Calculated properties

a-InGaZnO₄ (cooling rate 3 K/ps), O atom (bonded to 3 In and 1 Ga; 3.33 Å from the defect) at interstitial H (charge +1; as a hydroxyl; nearest metals Ga at 2.5 Å, Ga at 2.5 Å, In at 2.7 Å, In at 2.7 Å and In at 3.0 Å) by LAK on r²SCAN geometries (remark: such values missed their lab check; a learned potential made the glass) -> quadrupole coupling C_Q of ¹⁷O 1.18 MHz
wurtzite aluminum nitride, Zr substituting for Al, charge +1, defect conc. 1E20 cm-3, w/o free-carrier scattering by HSE06 (partly with r²SCAN force constants) + T-matrix and Boltzmann transport (remark: the same calculation in r2SCAN missed its lab check on dopants that give free carriers; the defect's scattering is probably a little low) -> mean phonon-defect scattering rate from the force-constant change alone (2 THz) 0.52 ns⁻¹, mean phonon-defect scattering rate from the force-constant change alone (3 THz) 3.0 ns⁻¹, mean phonon-defect scattering rate from the force-constant change alone (4 THz) 12 ns⁻¹, mean phonon-defect scattering rate from the force-constant change alone (6 THz) 95 ns⁻¹, mean phonon-defect scattering rate from the force-constant change alone (8 THz) 64 ns⁻¹, mean phonon-defect scattering rate from the force-constant change alone (12 THz) 26 ns⁻¹
an adlayer of atomic O on Cu(111), 0.9 nm² cell by optB88-vdW//rev-vdW-DF2 (remark: the surface itself rearranges; at best metastable in rev-vdW-DF2; may be far too high, as forms that rebuild the surface were set aside) -> mean formation energy per adsorbate (10.0 per nm², against O2(g)) -1.44 eV, mean formation energy per adsorbate (13.3 per nm², against O2(g)) -0.59 eV
non-crystalline In–Ga–Zn oxide with [In]:[Ga]:[Zn] = 4:1:1, O atom (bonded to 2 In and 1 Ga; 2.79 Å from the defect) at an O vacancy holding one H (charge +1; as H on metal; the missing O was bonded to 3 In and 1 Ga; nearest metals In at 2.2 Å, In at 2.2 Å, In at 2.3 Å, Ga at 2.4 Å and In at 3.1 Å) by LAK on r²SCAN geometries (remark: such values missed their lab check; a learned potential made the glass) -> quadrupole coupling C_Q of ¹⁷O 4.10 MHz